| Formula | Symmetry | Case | Functional | Median free path (heat carriers) [nm] | Median speed (heat carriers) [km/s] | Median lifetime (heat carriers) [ps] |
|---|---|---|---|---|---|---|
| Ag₃Rb₃P₂ | R3̄m | at 300 K | r²SCAN+rVV10 | 11 | 1.7 | 6.0 |